Relaxed structures from a DFT study of CH2C adsorbed on Al-terminated NiAl(100)

They can include metastable forms and reference structures, such as a clean host or a free molecule. Learned potentials proposed many of the starting structures, and made any amorphous part.

A slab (Al48C2H2Ni36), relaxed in rev-vdW-DF2 with the first 48 atoms held:
88
Lattice="10.3862 0 0 -3.9947 9.5872 0 0 0 25" pbc="T T F"
Al 1.997 0.4 6
Al 5.992 1.198 6
Al -0.399 1.997 6
Al 3.595 2.796 6
Al 7.59 3.595 6
Al 1.198 4.394 6
Al 5.193 5.193 6
Al -1.198 5.992 6
Al 2.796 6.791 6
Al 6.791 7.59 6
Al 0.399 8.389 6
Al 4.394 9.188 6
Ni 0 0 7.44
Ni 3.995 0.799 7.44
Ni 7.989 1.598 7.44
Ni 1.598 2.397 7.44
Ni 5.593 3.196 7.44
Ni -0.799 3.995 7.44
Ni 3.196 4.794 7.44
Ni 7.19 5.593 7.44
Ni 0.799 6.392 7.44
Ni 4.794 7.19 7.44
Ni -1.598 7.989 7.44
Ni 2.397 8.788 7.44
Al 1.997 0.4 8.881
Al 5.992 1.198 8.881
Al -0.399 1.997 8.881
Al 3.595 2.796 8.881
Al 7.59 3.595 8.881
Al 1.198 4.394 8.881
Al 5.193 5.193 8.881
Al -1.198 5.992 8.881
Al 2.796 6.791 8.881
Al 6.791 7.59 8.881
Al 0.399 8.389 8.881
Al 4.394 9.188 8.881
Ni 0 0 10.321
Ni 3.995 0.799 10.321
Ni 7.989 1.598 10.321
Ni 1.598 2.397 10.321
Ni 5.593 3.196 10.321
Ni -0.799 3.995 10.321
Ni 3.196 4.794 10.321
Ni 7.19 5.593 10.321
Ni 0.799 6.392 10.321
Ni 4.794 7.19 10.321
Ni -1.598 7.989 10.321
Ni 2.397 8.788 10.321
Al 1.986 0.39 11.797
Al 5.97 1.251 11.75
Al -0.405 1.967 11.77
Al 3.577 2.811 11.791
Al 7.581 3.587 11.757
Al 1.216 4.379 11.76
Al 5.2 5.174 11.774
Al -1.194 5.999 11.756
Al 2.808 6.806 11.781
Al 6.816 7.593 11.782
Al 0.373 8.39 11.754
Al 4.42 9.18 11.76
Ni 2.361 8.916 13.085
Ni 7.958 1.591 13.24
Ni 1.544 2.393 13.249
Ni -0.804 3.974 13.169
Ni 7.244 5.572 13.202
Ni 0.812 6.352 13.176
Ni 4.844 7.133 13.22
Ni 3.994 0.812 13.272
Ni 5.566 3.206 13.302
Ni 3.216 4.853 13.316
Ni -1.577 7.983 13.35
Ni 6.392 9.523 13.364
Al 0.508 8.334 14.548
Al 4.309 9.099 14.54
Al 2.023 0.424 14.649
Al -0.463 1.984 14.615
Al 3.53 2.815 14.627
Al 7.63 3.598 14.607
Al 1.163 4.404 14.618
Al -1.14 5.946 14.626
Al 5.968 1.289 14.72
Al 5.253 5.197 14.67
Al 2.795 6.816 14.667
Al 6.798 7.507 14.665
C 2.427 8.624 15.411
C 6.2 0.181 16.389
H 5.304 0.103 17.022
H 7.063 0.457 17.013

A slab (Al48C2H2Ni36), relaxed in rev-vdW-DF2 with the first 48 atoms held:
88
Lattice="10.3862 0 0 -3.9947 9.5872 0 0 0 25" pbc="T T F"
Al 1.997 0.4 6
Al 5.992 1.198 6
Al -0.399 1.997 6
Al 3.595 2.796 6
Al 7.59 3.595 6
Al 1.198 4.394 6
Al 5.193 5.193 6
Al -1.198 5.992 6
Al 2.796 6.791 6
Al 6.791 7.59 6
Al 0.399 8.389 6
Al 4.394 9.188 6
Ni 0 0 7.44
Ni 3.995 0.799 7.44
Ni 7.989 1.598 7.44
Ni 1.598 2.397 7.44
Ni 5.593 3.196 7.44
Ni -0.799 3.995 7.44
Ni 3.196 4.794 7.44
Ni 7.19 5.593 7.44
Ni 0.799 6.392 7.44
Ni 4.794 7.19 7.44
Ni -1.598 7.989 7.44
Ni 2.397 8.788 7.44
Al 1.997 0.4 8.881
Al 5.992 1.198 8.881
Al -0.399 1.997 8.881
Al 3.595 2.796 8.881
Al 7.59 3.595 8.881
Al 1.198 4.394 8.881
Al 5.193 5.193 8.881
Al -1.198 5.992 8.881
Al 2.796 6.791 8.881
Al 6.791 7.59 8.881
Al 0.399 8.389 8.881
Al 4.394 9.188 8.881
Ni 0 0 10.321
Ni 3.995 0.799 10.321
Ni 7.989 1.598 10.321
Ni 1.598 2.397 10.321
Ni 5.593 3.196 10.321
Ni -0.799 3.995 10.321
Ni 3.196 4.794 10.321
Ni 7.19 5.593 10.321
Ni 0.799 6.392 10.321
Ni 4.794 7.19 10.321
Ni -1.598 7.989 10.321
Ni 2.397 8.788 10.321
Al 2.01 0.387 11.773
Al 6.028 1.206 11.778
Al -0.403 1.992 11.764
Al 3.612 2.79 11.772
Al 7.573 3.602 11.773
Al 1.202 4.4 11.764
Al 5.157 5.186 11.778
Al -1.211 6.005 11.772
Al 2.782 6.77 11.78
Al 6.784 7.626 11.778
Al 0.407 8.353 11.778
Al 4.408 9.209 11.781
Ni 4.081 0.742 13.22
Ni 1.582 2.408 13.156
Ni -0.784 3.985 13.156
Ni 7.104 5.65 13.221
Ni 4.764 7.21 13.22
Ni 2.426 8.769 13.22
Ni 0.018 0.092 13.33
Ni 8.067 1.649 13.33
Ni 5.593 3.195 13.292
Ni 3.118 4.742 13.328
Ni 0.781 6.301 13.328
Ni -1.598 7.989 13.292
Al 2.061 0.44 14.593
Al 6.044 1.187 14.613
Al 3.583 2.723 14.593
Al 7.603 3.67 14.594
Al 5.14 5.204 14.613
Al -1.262 5.952 14.593
Al 2.796 6.79 14.629
Al 6.761 7.634 14.612
Al 0.43 8.345 14.613
Al 4.394 9.188 14.63
Al -0.361 2.056 14.779
Al 1.16 4.339 14.779
C 0.401 3.197 16.235
C 0.402 3.195 17.575
H -0.111 2.426 18.167
H 0.915 3.964 18.169
